Calculated properties

CuNi₂Zr (Pmmn, No. 59) was studied in r2SCAN, where its elastic tensor component C44 equals 53.7 GPa, its elastic tensor component C55 equals 39.3 GPa and its elastic tensor component C66 equals 54.6 GPa.
InHf₄MgN₂ (P6̄m2, No. 187) was studied in r2SCAN, where its elastic tensor component C11 equals 268 GPa, its elastic tensor component C12 equals 60.7 GPa, its elastic tensor component C13 equals 87.6 GPa, its elastic tensor component C33 equals 213 GPa and its elastic tensor component C44 equals 84.4 GPa.
Pt₄PdFe (P4/mmm, No. 123) was studied in r2SCAN, where its fractional change in magnetic moment per fractional change in volume equals 0.96 and its modulus of hydrostatic compression equals 236 GPa.
Within r2SCAN, Pd₇HfGe₂ (I4/mmm, No. 139) is found to have a Ge 4p PDOS per atom integrated over occupied states of 2.8 and a DOS-weighted average of E − EF over occupied Ge 4p states of -4.27 eV.